r²SCAN+rVV10 gives orthorhombic B1 H1 Mg2 O4 [Pna2_1] a bulk modulus B of 120 GPa.

r2SCAN predicts that Co2Si [Pnma] has a bulk modulus B of 237 GPa.

r2SCAN predicts that tetragonal As2 Ge2 Mg1 [I4_1/amd] has a bulk modulus B of 59 GPa.

r²SCAN+rVV10 predicts that orthorhombic Bi1 K1 O6 Re2 [Pmn2_1] has a bulk modulus B of 150 GPa.

r²SCAN+U predicts that triclinic Cr1 Fe2 Lu1 O6 [P1] has a bulk modulus B of 201 GPa.

r²SCAN+rVV10 gives orthorhombic Bi1 Ga1 Mn2 Te4 Zn2 [Imm2] a bulk modulus B of 46 GPa.

r2SCAN predicts that hexagonal Al1 Si2 Th1 [P-6m2] has a bulk modulus B of 88 GPa.

r²SCAN+U gives orthorhombic O5 Si1 V2 [Fddd] a bulk modulus B of 200 GPa.